Simulation summary

DFT-r2SCAN run on CuCoScSi₂ [I4̄m2] finished: real part ε_1 of the complex permittivity for 633 nm light = -1.4, imaginary part of the dielectric constant at a wavelength of 633 nm = 17
DFT-r2SCAN run on SnNi₃La₂Ge₄ [P4̄m2] finished: real part ε_1 of the complex permittivity for 633 nm light = 1.2, imaginary part of the dielectric constant at a wavelength of 633 nm = 20
DFT-r2SCAN run on Sn₂NiY [Cmcm] finished: real part ε_1 of the complex permittivity for 633 nm light = 3.3, imaginary part of the dielectric constant at a wavelength of 633 nm = 21
DFT-r2SCAN run on Al₂RuCo [P4/mmm] finished: real part ε_1 of the complex permittivity for 633 nm light = -2.1, imaginary part of the dielectric constant at a wavelength of 633 nm = 12
DFT-r2SCAN run on Sc4RuPd3 [P4/mmm] finished: real part ε_1 of the complex permittivity for 633 nm light = -4.2, imaginary part of the dielectric constant at a wavelength of 633 nm = 10
DFT-r2SCAN run on RuNi₂Ti₃ [P4/mmm] finished: real part ε_1 of the complex permittivity for 633 nm light = 5.5, imaginary part of the dielectric constant at a wavelength of 633 nm = 15
DFT-r2SCAN run on SnRuNiMn [F4̄3m] finished: real part ε_1 of the complex permittivity for 633 nm light = 2.9, imaginary part of the dielectric constant at a wavelength of 633 nm = 19
DFT-r2SCAN run on Al₄GaAg₃La₂ [P4̄m2] finished: real part ε_1 of the complex permittivity for 633 nm light = -1.9, imaginary part of the dielectric constant at a wavelength of 633 nm = 21
DFT-r2SCAN run on CoCr₂B₂ [Cmmm] finished: real part ε_1 of the complex permittivity for 633 nm light = 6.7, imaginary part of the dielectric constant at a wavelength of 633 nm = 24
DFT-r2SCAN run on PdTiMg [P4/nmm] finished: real part ε_1 of the complex permittivity for 633 nm light = -3.7, imaginary part of the dielectric constant at a wavelength of 633 nm = 25
DFT-r2SCAN run on Au₁₂Pd₅La₂ [R3̄m] finished: real part ε_1 of the complex permittivity for 633 nm light = -1.8, imaginary part of the dielectric constant at a wavelength of 633 nm = 19
DFT-r2SCAN run on Ir₂NbTi₃ [Cmmm] finished: real part ε_1 of the complex permittivity for 633 nm light = -6.3, imaginary part of the dielectric constant at a wavelength of 633 nm = 41